Calculated properties

We ran transition-state theory on HSE06-D3(BJ)//r2SCAN+rVV10 on tetrakis(dimethylamido)hafnium adsorbed on a full inhibitor layer of 2,2,6,6-tetramethyl-3,5-heptanedione (enol) (bound by Hthd + OH* → C11H19O2* + H2O; 1.4 per nm²) on a-SiO2 (4.1 OH/nm²) (1.45 nm² cell) (remark: not checked against measurements; one patch of a glass that a learned potential made; the reference layer relaxed to a lower form; the slab has a lower form; with estimated vibrations) and found that its Arrhenius activation energy E_a,des for desorption of the intact molecule, T = 250 °C is 0.78 eV, its log10 of the molecular desorption rate constant in s⁻¹ at 150 °C is 9.7, its log10 of the molecular desorption rate constant in s⁻¹ at 250 °C is 11.5 and its log10 of the molecular desorption rate constant in s⁻¹ at 350 °C is 12.7.